First-principles data

trigonal Al₄PAs₂Sb (space group P3m1), on the lattice of Ga4PAs2Sb by GGA-PBEsol => mean distance to the nearest neighbour 2.446 Å, mean distance from the Al site to its 4 nearest neighbours 2.481 Å
PdTaNbS6, sheet, +6% uniaxial strain along a shortest lattice vector, other dimensions held by GGA-PBE => mean distance to the nearest neighbour 2.430 Å, height between the outermost atoms 3.596 Å, shortest distance from S to its first shell of neighbours 2.342 Å, longest distance from S to its first shell of neighbours 2.615 Å
monoclinic LaYF₆ (space group P2/m) by GGA-PBE (remark: doubtful) => mean distance to the nearest neighbour 2.311 Å, lattice constant b 4.107 Å, lattice constant c 7.106 Å, mean distance from the Y site to its 8 nearest neighbours 2.341 Å
cubic boron arsenide (space group F-43m), +1% biaxial strain in the (001) plane, other dimensions held by GGA-PBE => mean distance to the nearest neighbour 2.100 Å, shortest distance from B to its first shell of neighbours 2.100 Å, longest distance from B to its first shell of neighbours 2.100 Å